First-principles data

GaMgNiRh [F-43m, cubic] by DFT (r2SCAN) -> colour CIELAB (L*) 77, colour CIELAB (a*) 1, colour CIELAB (b*) 5, colour CIELAB (C*) 5
α-BiMn by DFT (r2SCAN) -> colour CIELAB (L*) 76, colour CIELAB (a*) -3, colour CIELAB (b*) -2, colour CIELAB (C*) 3
La6P2SnTe3 [C2/m, monoclinic] by r2SCAN+rVV10 -> colour CIELAB (L*) 60, colour CIELAB (a*) -4, colour CIELAB (b*) -6, colour CIELAB (C*) 7
hexagonal Laves phase Os2Tb by DFT (r2SCAN) -> colour CIELAB (L*) 83, colour CIELAB (a*) 3, colour CIELAB (b*) 3, colour CIELAB (C*) 4
NP3Sc8Se4 [R-3m, rhombohedral] by DFT (r2SCAN) -> colour CIELAB (L*) 61, colour CIELAB (a*) -1, colour CIELAB (b*) -2, colour CIELAB (C*) 2
Ga2LaNi2Y [P-3m1, trigonal] by DFT (r2SCAN) -> colour CIELAB (L*) 77, colour CIELAB (a*) 6, colour CIELAB (b*) 4, colour CIELAB (C*) 7
Sc3RuAl3Ge2 [P-62m] by DFT (r2SCAN) -> colour CIELAB (L*) 74, colour CIELAB (a*) 4, colour CIELAB (b*) -5, colour CIELAB (C*) 7
Ga2MgNi3 [P6/mmm, hexagonal] by DFT (r2SCAN) -> colour CIELAB (L*) 79, colour CIELAB (a*) 3, colour CIELAB (b*) 7, colour CIELAB (C*) 7
ordered Hf0.25Ti0.75 [P6_3/mmc, hexagonal] by DFT (r2SCAN) -> colour CIELAB (L*) 82, colour CIELAB (a*) -2, colour CIELAB (b*) 2, colour CIELAB (C*) 3
La3Rh7Sn2 [R-3m, rhombohedral] by DFT (r2SCAN) -> colour CIELAB (L*) 81, colour CIELAB (a*) -1, colour CIELAB (b*) 6, colour CIELAB (C*) 6
LiO4Os [P2/c, monoclinic] by DFT (r2SCAN) -> colour CIELAB (L*) 51, colour CIELAB (a*) -6, colour CIELAB (b*) -14, colour CIELAB (C*) 15
Mo2V [I4/mmm, tetragonal] by DFT (r2SCAN) -> colour CIELAB (L*) 81, colour CIELAB (a*) -2, colour CIELAB (b*) 0.00, colour CIELAB (C*) 2